First-principles data

Mg2Be6Te3Se5 (space group Pm), carriers: holes by HSE06 without spin-orbit coupling, at 300 K => hole density-of-states effective mass (HSE06, no SOC) 0.93 m₀
MgSrSbCl (space group R-3m), carriers: holes by HSE06 without spin-orbit coupling, at 300 K => hole density-of-states effective mass (HSE06, no SOC) 2.56 m₀